DFT results

Crystal, Symmetry, Case, Method, Remark, Isotropic component of the ¹⁷⁷Hf hyperfine tensor [MHz], Axial part (A∥ − A_iso)/2 of the ¹⁷⁷Hf hyperfine tensor [MHz]
monoclinic HfO2, "P21/c, monoclinic", "complex of a N substitutional on O and a N substitutional on O, charge +3, spin 1/2, on the O site with 3 Hf at a mean 2.08 Å and the O site with 3 Hf at a mean 2.08 Å, about C1 symmetry, nucleus: Hf with 6 O at 2.03 to 2.23 Å and 1 N at 2.46 Å, 2.46 Å from the atom with the most spin", DD-PBE0 on HSE06 geometries, the isotropic part lacks core polarization, 20.6, 3.10